Computed values

[r²SCAN+rVV10] α-cristobalite SiO2(101) surface with 4.9 single silanol groups per nm², band of the bend of OH bonded to Hf and Si (one mode per cell) at the reacting site after the step O-HfCl3* + tBuOH → O-HfCl2(OtBu)* + HCl (earlier: HfCl4 binds at O-H and loses Cl as HCl), in-plane cell area of 1.6 nm² (remark: such values missed their lab check in r2SCAN+rVV10; the product may have lower forms): harmonic vibrational wavenumber ν̃ = 1068 cm^-1